formula & symmetry & system & functional & remark & specific surface energy [J/m²] \\
\hline
SrRhGa3 & I4mm & (100) surface, 13.0 Å film & PBEsol & doubtful: the cell's symmetry or starting geometry may have kept it from a lower structure & 1.05 \\